Computed values

According to HSE06-D3(BJ)//r2SCAN+rVV10, the reaction Al* + 3 F* + Sn(acac)2(g) → Al vacancy + AlF2(acac)(g) + SnF(acac)(g) at a top Al atom (originally bonded to 5 F) on non-crystalline AlF<sub>3</sub> (surface unit cell of 1.39 nm²) (remark: r2SCAN+rVV10 missed its lab check on which materials etch; one site of one small amorphous model) has an overall reaction energy per atom removed of 2.51 eV.